| crystal | space group | functional | remark | alloy formation enthalpy from the Fm-3m parent compounds Ba2LuBiO6 and Sr2LuBiO6 [meV atom⁻¹] |
|---|---|---|---|---|
| BiLuSrBaO6 | F-43m, No. 216 | DFT-LDA | doubtful: it includes the strain energy of another functional's geometry | 1.763 |